First-principles data

| crystal | space group | method | E_form [eV atom⁻¹] |
|---|---|---|---|
| MoLiO2 | Fd-3m | r2SCAN+U | -2.05 |